Calculated properties

4H-SiC (P6$_3$mc, no. 186), V$_{\mathrm{C}}$-Ti$_{\mathrm{Si}}$, 4H polytype, charge +1, spin 1/2, on the hexagonal site of C and the quasi-cubic site of Si, about Cs symmetry, nucleus: Ti with 3 C at 2.00 to 2.13 Å, part of the defect and with the most spin; HSE06 (remark: transition-metal guests' couplings missed their lab check; the orbital term is left out, and may be large); titanium-47 axial hyperfine parameter b, defined by A∥ = a + 2b 6.99 MHz